With r2SCAN meta-GGA, we obtain for Fe1 Ni1 Pd6 (space group P4/mmm) a theoretical density of 11 g/cm3.